Computed values

PbHg4Se5 in I-4m2, No. 119 by r2SCAN meta-GGA => heat of formation -0.26 eV per atom
InAl3P2As2 in Cmm2, No. 35 by HSE06 hybrid DFT => heat of formation -0.58 eV per atom
ZnP2 in R3m, No. 160 by r2SCAN+rVV10 => heat of formation 0.19 eV per atom [experimental value: ZnP2 (phase not stated): formation enthalpy -101.7 kJ/mol, or -0.3513 eV/atom (298 K)]
C26H26Br2N2S3 in P-1, No. 2 by OFR2 (remark: doubtful: it includes the strain energy of another functional's geometry) => heat of formation -0.04 eV per atom
C2H5N3O3 in Cc by DFT-LDA (remark: doubtful: it includes the strain energy of another functional's geometry) => heat of formation -0.72 eV per atom
SrCaMgSi7 in P-4m2 by r2SCAN meta-GGA => heat of formation -0.08 eV per atom
In2B2NAs3 in Amm2, No. 38 by r2SCAN meta-GGA => heat of formation 0.18 eV per atom
HfTiRuNi in P4mm, No. 99 by RPA@r2SCAN (remark: doubtful: it includes the strain energy of another functional's geometry) => heat of formation -0.51 eV per atom